According to optB88-vdW//rev-vdW-DF2, CHCHCHCHCHCHO* + O* → CHCHCCHCHCHO* + OH* on Rh(100) (remark: the same calculation in rev-vdW-DF2 missed its lab check) has a transition-state energy relative to the separately adsorbed reactants of 1.60 eV.
According to RPBE//rev-vdW-DF2, the reaction HfF* + H* → Hf* + HF* on Hf/N-terminated HfN(100) (remark: freeing the products takes more than this barrier; a lower minimum lies just before the saddle; only an estimate, as no saddle converged; a reactant or product has no intact minimum) has a transition-state energy relative to the separately adsorbed reactants of 3.01 eV.
According to RPBE//rev-vdW-DF2, MoOCl3* + Zn* → MoOCl2* + ZnCl* over Mo(110) at an Zn precoverage of 14.3 per nm² (periodic surface cell of 1.12 square nanometres) (remark: a lower minimum lies just before the saddle) has a transition-state energy relative to the separately adsorbed reactants of 0.10 eV.
At the RPBE//rev-vdW-DF2 level, the reaction Ir(EtCp)(chd)* + O* → Ir(cyclo[C(CHCH3)CHCHCHCH])(chd)* + OH* on Ir(111) precovered with 5.0 O per nm² (1.61 nm² cell, chd: 1,3-cyclohexadiene) (remark: an adsorbed state may be short-lived) shows a transition-state energy relative to the separately adsorbed reactants of 1.34 eV.
At the r²SCAN+rVV10//rev-vdW-DF2 level, the reaction Ru(cymene)(chd)* + O* → Ru(cyclo[C(C(CH3)2)CHCHC(CH3)CHCH])(chd)* + OH* on Ru(0001) precovered with 7.5 O per nm² (1.59 nm² cell, chd: 1,3-cyclohexadiene, cymene: p-cymene) (remark: the same calculation in rev-vdW-DF2 missed its lab check on clean surfaces' barriers; includes a transfer of charge that depends on the cell, and is probably overstated) shows a transition-state energy relative to the separately adsorbed reactants of 0.92 eV.